α-Bi$_2$SeO$_5$
functional: r2SCAN+D3(BJ)
longest Bi bond length in the first coordination shell: 2.257 Å

BiKO$_2$ (C2/c, #15), +1% (010) biaxial strain
functional: r2SCAN
longest Bi bond length in the first coordination shell: 2.353 Å
perpendicular strain ε$_⊥$ along the (010) normal: -1.060 %